Calculated properties

| crystal | space group | system | theory | remark | surface energy [J/m²] |
|---|---|---|---|---|---|
| Nb5Ta6 | #12 | (100) surface, 11.7-Å-thick slab | r²SCAN | - | 2.7 |
| MoTa6 | #148 | (10-11) surface, 8.2-Å-thick slab | PET-OMAD-S (machine-learned potential) | - | 2.9 |
| Sn4Rh | #125 | (101) surface, 8.5-Å-thick slab | r²SCAN | - | 0.6 |
| RhGeO4 | #65 | (100) surface, 12.6-Å-thick slab | WC | doubtful: it includes the strain energy of another functional's geometry | 1.0 |
| In2MgSr2 | #127 | (100) surface, 11.9-Å-thick slab | GGA-PBEsol | - | 0.7 |
| Ag3Pd4 | #139 | (001) surface, 14.0-Å-thick slab | r2SCAN+D3(BJ)-ATM | doubtful: it includes the strain energy of another functional's geometry | 1.3 |
| YScInN3 | Pmmn | (010) surface, 7.1 Å film | SCAN+rVV10 | doubtful: it includes the strain energy of another functional's geometry | 1.2 |
| MoNbTaP3 | #38 | (010) surface, 8.1-Å-thick slab | HSE | doubtful: it includes the strain energy of another functional's geometry | 2.7 |
| Ag2GeS2Se | #36 | (110) surface, 18.0-Å-thick slab | HSE12s | doubtful: it includes the strain energy of another functional's geometry | 0.3 |
| Cu2ScY | #123 | (110) surface, 4.7-Å-thick slab | GGA-PBEsol | - | 1.2 |
| Bi4AuPd2 | #166 | (10-11) surface, 3.9-Å-thick slab | HSE | doubtful: it includes the strain energy of another functional's geometry | 0.3 |
| AlRu4Ta3 | #123 | (110) surface, 6.5-Å-thick slab | HSE | doubtful: it includes the strain energy of another functional's geometry | 2.6 |
| Ga3Ag3Ca | #11 | (010) surface, 10.9-Å-thick slab | HSE | doubtful: it includes the strain energy of another functional's geometry | 0.7 |
| AuLaSrSTe2 | #63 | (010) surface, 21.6-Å-thick slab | HISS+SOC | doubtful: it includes the strain energy of another functional's geometry | 0.5 |
| ZnAgPdCa | #160 | (11-20) surface, 8.8-Å-thick slab | SCAN+rVV10 | doubtful: it includes the strain energy of another functional's geometry | 1.1 |
| Hg2CdSTe2 | #44 | (100) surface, 11.2-Å-thick slab | PET-OMat-S (machine-learned potential) | - | 0.1 |
| In3AuCo | #156 | (11-20) surface, 6.7-Å-thick slab | GGA-PBEsol | - | 0.9 |
| In2Cu2MgS5 | #8 | (010) surface, 7.9-Å-thick slab | PET-MAD-S 1.6 (machine-learned potential) | - | 0.6 |
| ordered Sr3In0.5Al0.5 | #139 | (100) surface, 5.7-Å-thick slab | HSE | doubtful: it includes the strain energy of another functional's geometry | 0.4 |
| Al5Ni | #123 | (110) surface, 5.9-Å-thick slab | r2SCAN+rVV10 | - | 1.5 |
| Sc4YN5 | #12 | (100) surface, 13.9-Å-thick slab | GGA-PBEsol | - | 3.1 |
| ZnKP | #194 | (11-20) surface, 8.1-Å-thick slab | r²SCAN | - | 0.6 |
| HfGe2 | #180 | (0001) surface, 11.6-Å-thick slab | HSEsol | doubtful: it includes the strain energy of another functional's geometry | 1.9 |
| Mn5VNb4 | #123 | (110) surface, 8.5-Å-thick slab | r2SCAN+rVV10 | doubtful | 2.5 |
| CdHg4S5 | Cm | (010) surface, 8.3 Å film | Stillinger-Weber (force field) | - | 0.7 |
| AlTaTi | #194 | (10-10) surface, 15.8-Å-thick slab | GGA-PBEsol | - | 2.6 |
| CoV2BaO8 | #147 | (11-20) surface, 7.7-Å-thick slab | r2SCAN+rVV10 | doubtful: the cells may be in different spin or electronic states, so their differences needn't come from the stated change | 0.4 |
| SrPo | #225 | (001) surface, 6.8-Å-thick slab | PBEsol+SOC | doubtful: it includes the strain energy of another functional's geometry | 0.3 |
| InIr | #12 | (010) surface, 6.7-Å-thick slab | GGA-PBEsol | - | 1.4 |
| CuCo | #166 | (11-20) surface, 3.7-Å-thick slab | PET-OMat-S (machine-learned potential) | - | 2.1 |
| NiIr8 | #139 | (110) surface, 11.4-Å-thick slab | N12 | - | 3.1 |
| MnScCsBr6 | #149 | (11-20) surface, 13.6-Å-thick slab | optB88-vdW | doubtful: it includes the strain energy of another functional's geometry | 0.3 |